Computed values

formula & space group & method & remark & energy relative to the composition-weighted average of PbTe and SnTe in their P63/mmc forms [meV/atom] \\
\hline
PbSn5Te6 & P-31m & DFT (LDA) & doubtful: it includes the strain energy of another functional's geometry & 1.333 \\